Simulation summary

crystal; system; functional; remark; result
Zn-Sn co-doped wurtzite AlN with 12.5% Zn and 12.5% Sn on the cation sites; stress-free, one quasi-random Al36Zn6Sn6N48 cell; DFT (LDA); not checked against measurements; "lattice constant a 3.151 Å; lattice constant c 5.065 Å"
rs-GaN with 2.08 cation% B; stress-free, one quasi-random Ga47BN48 cell; DFT-r2SCAN; not checked against measurements; lattice constant a 4.223 Å
Y-doped wurtzite GaN with Y on 16.7% of cation sites; stress-free, one quasi-random Ga40Y8N48 cell; DFT-PBEsol; not checked against measurements; "lattice constant a 3.287 Å; lattice constant c 5.250 Å"
rs-Al0.83Sc0.17N with 8.33 cation% Gd; stress-free, one quasi-random Al36Sc8Gd4N48 cell; DFT-PBEsol; not checked against measurements; lattice constant a 4.233 Å